Calculated properties

DFT (PBEsol) gives nickel indium antimonide (Ni2InSb) (Pmn21) (-3% uniaxial strain along [001]) a lattice constant a of 3.894 Å, a lattice constant b of 6.152 Å, a lattice constant c of 5.314 Å, a density of 9.236 g/cm³, a mean distance to the nearest neighbour of 2.568 Å and a shortest distance from Sb to its first shell of neighbours of 2.530 Å.

DFT (PBE) predicts that Ge3Si3N8 (C2) (+3.6% uniaxial strain along [100]) has a uniaxial stress, positive in tension of 11.95 GPa.

rev-vdW-DF2 gives Sn2CdGeO4 (Cm) a volume of 15.9 Å³ per atom.

DFT (LDA) gives Sn2GeC2 (Imm2) a lowest optical phonon at the zone centre (negative if imaginary) of -34.73 cm⁻¹.

DFT (r2SCAN) gives indium gallium telluride (InGaTe2) (I222) a formation energy of -0.31 eV per atom.

vdW-DF-cx predicts that SrFe2P4O14 (P-1) (+3% biaxial strain in the (001) plane, other dimensions held) (remark: not the ground state) has a magnetic moment of 0.48 μB per atom.

r²SCAN+rVV10 predicts that alpha-VSO5 (P4/n) (spins ferromagnetic) (remark: doubtful: it includes the strain energy of another functional's geometry) has a formation energy of -2.00 eV per atom. Measurements on VSO5 (phase not stated) find a formation enthalpy of -1309 kJ/mol (298 K).

PBE+D3(BJ) predicts that MoSeTe (P-6m2) (+1.5% uniaxial strain along [1-100]) has a lattice constant a of 3.414 Å, a lattice constant c of 13.14 Å, a density of 7.643 g/cm³, a mean distance to the nearest neighbour of 2.621 Å, a shortest distance from Se to its first shell of neighbours of 2.549 Å and a longest distance from Se to its first shell of neighbours of 2.561 Å.